crystal & symmetry & theory & volume [Å³/atom] \\
\hline
CuCr5S8 & Cm & r2SCAN & 17 \\
CsCu2VSe4 & Ama2 & PBE & 28 \\
FeTiTa2O8 & P2 & PBE & 11 \\
KLiAl2S4 & I-4 & r2SCAN & 23 \\